Computed values

Task: estimate the HSE12s result for the (11-20) surface of Sr-Rh-Zn compound Sr2RhZn [R3m] (film thickness 4.3 Å).
Answer: calculated band-gap energy 0.00 eV

Task: estimate the HSE result for vanadium at the niobium position in Ti3NbN4 (titanium niobium nitride) [Pm-3m] (1 of 4 replaced).
Answer: density of electronic states g(E) within roughly 0.4 eV on either side of the Fermi level 0.369 states/eV per atom